{"formula": "amorphous InGaZnO4", "case": "O atom (bonded to 1 In, 1 Ga and 1 Zn; 2.84 Å from the defect) at an O vacancy holding one H (charge -1; as H on metal; the missing O was bonded to 2 In, 1 Ga and 1 Zn; nearest metals In at 1.6 Å, In at 2.0 Å, Zn at 2.2 Å, Ga at 3.3 Å and Ga at 3.4 Å)", "xc": "LAK on r2SCAN geometries", "remark": "such values missed their lab check; a learned potential made the glass; metals trap two of the electrons, and in HSE06 such forms are almost never as stable as charge +1", "quadrupole coupling C_Q of ¹⁷O [MHz]": 3.82}